compound & system & theory & remark & result \\
\hline
bare TiN(100) surface & surface Ti atom (bonded to 5 N, and to O of the adsorbate; 0.1 Å below the adsorbate-free surface's top heavy atom; one of 3 alike) beside intact adsorbed Si(nPr)(OMe)3, coverage 0.56 per nm² & r²SCAN ΔSCF on r²SCAN+rVV10 geometries & its lab check passed, but had no case like this & Ti 2p3/2 binding energy shift relative to the substrate peak 0.18 eV; Ti 2p3/2 CLS in the initial-state approximation, relative to the substrate peak 0.27 eV; final-state contribution to the Ti 2p3/2 core-level shift relative to the substrate peak -0.09 eV \\
bare C54-TiSi2(001) & surface Ti atom (bonded to 8 Si, and to Cl and Al of the adsorbate; 0.1 Å above the adsorbate-free surface's top heavy atom) beside reacted AlMeCl2 (inserted into a surface bond), coverage 0.64 per nm² & RPBE ΔSCF on r²SCAN+rVV10 geometries & its lab check passed, but had no case like this; the thin slab distorts; the surface is metastable, as it has a lower form; other products may be lower & Ti 2p3/2 binding energy shift relative to the substrate peak 0.74 eV \\
clean α-Al$_2$O$_3$(0001) surface & Ti atom (bonded to 4 Br, and to 3 O of the surface) of intact adsorbed TiBr4, coverage 0.73 per nm² & r²SCAN ΔSCF on r²SCAN+rVV10 geometries & not checked against measurements; partly dissociated, with a bond stretched by over 18%; less sure, as electrons probably drifted into a level that the hole pulls down; less sure for a transition metal in a compound & Ti 2p3/2 binding energy shift relative to Ti bonded to 4 Br in gas-phase TiBr$_4$ -1.04 eV; Ti 2p3/2 core-level shift minus its initial-state part, relative to Ti bonded to 4 Br in gas-phase TiBr$_4$ -1.49 eV \\
hydroxylated anatase TiO2(001), with 4.7 terminal OH per nm² & Ti atom (in C8H20N2Ti; bonded to 2 N, and to 2 O of the surface) of the adsorbed product of the step O-H* + O-Ti(NEt2)3* → (O)2Ti(NEt2)2* + HNEt2 (earlier: Ti(NEt2)4 binds at O-H and loses NEt2 as HNEt2), coverage 0.78 per nm² & HSE06 ΔSCF on r²SCAN+rVV10 geometries & not checked against measurements; the real surface's full reconstruction is left out; the product may have lower forms; less sure for a transition metal in a compound & core-level Ti 2p3/2 binding-energy shift (relative to Ti bonded to 4 N in gaseous Ti(NEt2)4) 1.56 eV \\